When an O atom (bonded to 2 In and 2 Zn; 3.12 Å from the defect) at an O vacancy (charge +2; the missing O was bonded to 2 In and 2 Zn; nearest metals In at 2.2 Å, Zn at 2.2 Å, In at 2.4 Å, Zn at 2.5 Å and Zn at 3.2 Å) in amorphous In-Zn oxide (In:Zn = 1:5) is calculated with LAK on r2SCAN geometries (remark: such values missed their lab check; a learned potential made the glass; the structure isn't a minimum in HSE06), the nuclear quadrupole coupling constant C_Q of ¹⁷O is 2.16 MHz.

When an O atom (bonded to 4 In; 2.92 Å from the defect) at an O vacancy with one H 2.5 Å away (charge -1; as H on metal; the missing O was bonded to 4 In; the metals nearest to the vacant site are In at 1.9 Å, In at 2.0 Å, In at 2.0 Å, In at 2.4 Å and In at 3.7 Å) in a-In–Ga–Zn–O with cation ratio In:Ga:Zn = 4:1:1 is calculated with LAK on r2SCAN geometries (remark: such values missed their lab check; a learned potential made the glass; the structure isn't a minimum in HSE06; it may ionize in a larger cell; metals trap two of the electrons, and in HSE06 such forms are almost never as stable as charge +1; includes a lasting rearrangement of the glass), the nuclear quadrupole coupling constant C_Q of ¹⁷O is 2.29 MHz.

We ran LAK on r2SCAN geometries on an O atom (bonded to 3 In and 1 Ga; 3.11 Å from the defect) at interstitial H (charge +1; as a hydroxyl; nearest metals In at 2.5 Å, In at 2.5 Å, Ga at 2.5 Å, Ga at 2.5 Å and In at 2.9 Å) in a-In–Ga–Zn–O with cation ratio In:Ga:Zn = 2:1:1 (remark: such values missed their lab check; a learned potential made the glass) and found that its nuclear quadrupole coupling constant C_Q of ¹⁷O is -2.59 MHz.

When an O atom (bonded to 2 In, 1 Ga and 1 Zn; 2.96 Å from the defect) at an O vacancy (charge 0; the missing O was bonded to 2 Ga and 1 Zn; nearest metals Ga at 1.3 Å, Zn at 1.9 Å, Ga at 2.7 Å, Zn at 2.8 Å and In at 3.4 Å) in a-In–Ga–Zn–O with cation ratio In:Ga:Zn = 2:1:2 is calculated with r2SCAN (remark: such values missed their lab check; a learned potential made the glass; includes a lasting rearrangement of the glass), the nuclear quadrupole coupling constant C_Q of ¹⁷O is 2.36 MHz and the EFG tensor asymmetry is 0.75.

When an O atom (bonded to 3 In and 1 Zn at 2.04 to 2.17 Å) (the higher in coupling of 2 such) in amorphous indium-zinc oxide (2:1 In:Zn) (sample 5, generated by quenching, no defect introduced) is calculated with HSE06 on r2SCAN geometries (remark: such values missed their lab check; a learned potential made the glass), the nuclear quadrupole coupling constant C_Q of ¹⁷O is 3.69 MHz.

We ran HSE06 on r2SCAN geometries on an O atom (bonded to 1 In and 3 Ga; 3.17 Å from the defect) at interstitial H (charge +1; as a hydroxyl; nearest metals Ga at 2.5 Å, In at 2.6 Å, Ga at 2.6 Å, In at 2.6 Å and Ga at 2.7 Å) in amorphous In-Ga oxide (In:Ga = 1:5) (remark: such values missed their lab check; a learned potential made the glass; the sign means little, as η is near 1) and found that its nuclear quadrupole coupling constant C_Q of ¹⁷O is 4.36 MHz.

When an O atom (bonded to 4 Zn; 3.09 Å from the defect) at an O vacancy (charge 0; the missing O was bonded to 1 In and 3 Zn; nearest metals Zn at 1.6 Å, In at 1.6 Å, Zn at 2.2 Å, Zn at 2.8 Å and In at 3.3 Å) in amorphous In-Zn oxide (In:Zn = 1:2) is calculated with LAK on r2SCAN geometries (remark: such values missed their lab check; a learned potential made the glass; it may ionize in a larger cell), the nuclear quadrupole coupling constant C_Q of ¹⁷O is 1.29 MHz.

When an O atom (bonded to 1 Ga and 2 Zn; 2.84 Å from the defect) at an O vacancy holding two H (charge 0; as two H on metals; the missing O was bonded to 1 In and 2 Ga; nearest metals In at 1.9 Å, Ga at 2.0 Å, Ga at 2.5 Å, Ga at 3.2 Å and Ga at 3.6 Å) in amorphous In-Ga-Zn oxide (In:Ga:Zn = 2:3:1) is calculated with HSE06 on r2SCAN geometries (remark: such values missed their lab check; a learned potential made the glass; includes a lasting rearrangement of the glass), the nuclear quadrupole coupling constant C_Q of ¹⁷O is 3.78 MHz.

We ran HSE06 on r2SCAN geometries on an O atom (bonded to 2 Ga and 1 Zn; 2.89 Å from the defect) at an O vacancy (charge 0; the missing O was bonded to 3 Ga; nearest metals Ga at 1.5 Å, Ga at 1.7 Å, Ga at 2.5 Å, Ga at 3.3 Å and Ga at 3.5 Å) in amorphous In-Ga-Zn oxide (In:Ga:Zn = 1:4:1) (remark: such values missed their lab check; a learned potential made the glass) and found that its nuclear quadrupole coupling constant C_Q of ¹⁷O is 4.22 MHz.

When an O atom (bonded to 4 Zn at 1.92 to 2.19 Å) in amorphous indium-zinc oxide (1:3 In:Zn) (sample 6, generated by quenching, no defect introduced) is calculated with HSE06 on r2SCAN geometries (remark: such values missed their lab check; a learned potential made the glass), the nuclear quadrupole coupling constant C_Q of ¹⁷O is 3.76 MHz.

When an O atom (bonded to 1 Ga and 2 Zn; 2.88 Å from the defect) at an O vacancy holding one H (charge +1; as H on metal; the missing O was bonded to 3 Ga; nearest metals Ga at 1.6 Å, Ga at 2.2 Å, Ga at 2.7 Å, Zn at 3.2 Å and Ga at 3.5 Å) in amorphous gallium-zinc oxide (2:1 Ga:Zn) is calculated with LAK on r2SCAN geometries (remark: such values missed their lab check; a learned potential made the glass), the nuclear quadrupole coupling constant C_Q of ¹⁷O is 4.48 MHz.

When an O atom (bonded to 4 Zn; 3.64 Å from the defect) at an O vacancy holding one H (charge +1; as H on metal; the missing O was bonded to 1 Ga and 3 Zn; nearest metals Ga at 1.7 Å, Zn at 2.2 Å, Zn at 2.3 Å, Zn at 2.6 Å and Zn at 3.4 Å) in amorphous gallium-zinc oxide (1:2 Ga:Zn) is calculated with r2SCAN (remark: such values missed their lab check; a learned potential made the glass), the nuclear quadrupole coupling constant C_Q of ¹⁷O is 2.39 MHz and the EFG tensor asymmetry is 0.61.

When an O atom (bonded to 2 Ga and 1 Zn; 4.00 Å from the defect) at an O vacancy with one H 2.6 Å away (charge -1; as H on metal; the missing O was bonded to 1 Ga and 3 Zn; the metals nearest to the vacant site are Ga at 1.5 Å, Zn at 1.7 Å, Zn at 1.8 Å, Zn at 3.0 Å and Ga at 3.3 Å) in a-In–Ga–Zn–O with cation ratio In:Ga:Zn = 1:3:2 is calculated with LAK on r2SCAN geometries (remark: such values missed their lab check; a learned potential made the glass; metals trap two of the electrons, and in HSE06 such forms are almost never as stable as charge +1), the nuclear quadrupole coupling constant C_Q of ¹⁷O is 5.45 MHz.

When an O atom (bonded to 2 Ga and 2 Zn; 2.88 Å from the defect) at interstitial H (charge -1; as a hydroxyl; nearest metals Zn at 2.5 Å, Zn at 2.6 Å, Zn at 3.0 Å, Ga at 3.0 Å and Zn at 3.2 Å) in amorphous Ga-Zn oxide (Ga:Zn = 1:1) is calculated with HSE06 on r2SCAN geometries (remark: such values missed their lab check; a learned potential made the glass; metals trap two of the electrons), the nuclear quadrupole coupling constant C_Q of ¹⁷O is -3.98 MHz.

We ran HSE06 on r2SCAN geometries on an O atom (bonded to 2 In, 1 Ga and 1 Zn; 3.22 Å from the defect) at an O vacancy holding two H (charge +2; as one H on metal and a hydroxyl; the missing O was bonded to 3 In and 1 Zn; nearest metals In at 2.1 Å, In at 2.2 Å, Zn at 2.7 Å, In at 2.7 Å and Zn at 2.9 Å) in a-In–Ga–Zn–O with cation ratio In:Ga:Zn = 3:1:1 (remark: such values missed their lab check; a learned potential made the glass) and found that its nuclear quadrupole coupling constant C_Q of ¹⁷O is -2.16 MHz.

We ran HSE06 on r2SCAN geometries on an O atom (bonded to 2 Ga and 1 Zn; to 3 Ga without the defect; 2.69 Å from the defect) at interstitial H (charge -1; as H on metal; nearest metals Ga at 1.6 Å, Ga at 2.7 Å, Ga at 3.2 Å, Ga at 3.2 Å and Zn at 3.4 Å) in amorphous gallium-zinc oxide (5:1 Ga:Zn) (remark: such values missed their lab check; a learned potential made the glass; usually not the lowest form at this charge; includes a lasting rearrangement of the glass) and found that its nuclear quadrupole coupling constant C_Q of ¹⁷O is 4.57 MHz.

We ran r2SCAN on an O atom (bonded to 1 Ga and 2 Zn at 1.87 to 2.01 Å) in a-In–Ga–Zn–O with cation ratio In:Ga:Zn = 1:3:6 (sample 5, generated by quenching, no defect introduced) (remark: such values missed their lab check; a learned potential made the glass) and found that its nuclear quadrupole coupling constant C_Q of ¹⁷O is -5.32 MHz and its EFG tensor asymmetry is 0.88.

We ran LAK on r2SCAN geometries on an O atom (bonded to 3 Ga; 2.62 Å from the defect) at interstitial H (charge -1; as a hydroxyl; nearest metals Ga at 2.4 Å, Ga at 2.6 Å, In at 2.6 Å, Ga at 2.7 Å and In at 3.0 Å) in amorphous In-Ga oxide (In:Ga = 1:2) (remark: such values missed their lab check; a learned potential made the glass; metals trap two of the electrons, and in HSE06 such forms are almost never as stable as charge +1) and found that its nuclear quadrupole coupling constant C_Q of ¹⁷O is 6.07 MHz.

We ran r2SCAN on an O atom (bonded to 1 In, 1 Ga and 1 Zn; 3.51 Å from the defect) at interstitial H (charge -1; as a hydroxyl; nearest metals Zn at 2.5 Å, In at 2.7 Å, Zn at 2.7 Å, Zn at 2.8 Å and In at 3.1 Å) in a-In–Ga–Zn–O with cation ratio In:Ga:Zn = 2:1:3 (remark: such values missed their lab check; a learned potential made the glass; metals trap two of the electrons, and in HSE06 such forms are almost never as stable as charge +1; includes a lasting rearrangement of the glass) and found that its nuclear quadrupole coupling constant C_Q of ¹⁷O is 5.09 MHz and its EFG tensor asymmetry is 0.41.

We ran HSE06 on r2SCAN geometries on an O atom (bonded to 1 In and 2 Ga at 1.83 to 2.28 Å) in a-In–Ga–Zn–O with cation ratio In:Ga:Zn = 1:2:1 (sample 8, generated by quenching, no defect introduced) (remark: such values missed their lab check; a learned potential made the glass) and found that its nuclear quadrupole coupling constant C_Q of ¹⁷O is 4.70 MHz.

When an O atom (bonded to 1 In, 1 Ga and 2 Zn; 2.96 Å from the defect) at an O vacancy (charge +2; the missing O was bonded to 1 In, 1 Ga and 2 Zn; nearest metals Zn at 1.9 Å, Ga at 2.0 Å, Zn at 2.4 Å, In at 2.5 Å and Ga at 3.2 Å) in non-crystalline InGaZnO₄ is calculated with LAK on r2SCAN geometries (remark: such values missed their lab check; a learned potential made the glass), the nuclear quadrupole coupling constant C_Q of ¹⁷O is 2.56 MHz.

When an O atom (bonded to 1 In, 1 Ga and 1 Zn; 2.55 Å from the defect) at interstitial H (charge -1; as H on metal; nearest metals Zn at 1.8 Å, Ga at 1.8 Å, Zn at 2.2 Å, Zn at 2.5 Å and Zn at 2.7 Å) in amorphous In-Ga-Zn oxide (In:Ga:Zn = 1:1:4) is calculated with r2SCAN (remark: such values missed their lab check; a learned potential made the glass; usually not the lowest form at this charge), the nuclear quadrupole coupling constant C_Q of ¹⁷O is 5.04 MHz and the EFG tensor asymmetry is 0.88.

We ran HSE06 on r2SCAN geometries on an O atom (bonded to 4 In; 3.66 Å from the defect) at interstitial H (charge -1; as H on metal; nearest metals In at 1.8 Å, In at 2.2 Å, In at 2.8 Å, In at 3.0 Å and In at 3.3 Å) in amorphous In-Zn oxide (In:Zn = 5:1) (remark: such values missed their lab check; a learned potential made the glass; the structure isn't a minimum in HSE06; usually not the lowest form at this charge) and found that its nuclear quadrupole coupling constant C_Q of ¹⁷O is 3.63 MHz.

We ran HSE06 on r2SCAN geometries on an O atom (bonded to 3 Ga; 3.22 Å from the defect) at an O vacancy with one H 2.5 Å away (charge -1; as H on metal; the missing O was bonded to 3 Ga; the metals nearest to the vacant site are Ga at 1.1 Å, Ga at 1.6 Å, Ga at 2.5 Å, Ga at 3.1 Å and Ga at 3.4 Å) in non-crystalline Ga₂O₃ (remark: such values missed their lab check; a learned potential made the glass; metals trap two of the electrons) and found that its nuclear quadrupole coupling constant C_Q of ¹⁷O is 6.05 MHz.